Compound, System, Functional, Remark, H-S distance at the transition state (a bond that the reaction breaks) [Å], Lower bound on the transition state's imaginary frequency [cm-1]
clean (100) surface of TiN, "reaction H2S → SH* + H* (dissociative adsorption), 1.16 nm² surface cell", r²SCAN+rVV10, its electronic state is in doubt, 1.54, 725